When Hg2OS (I-42d) is calculated with r²SCAN, the volume is 21.6 Å³ per atom.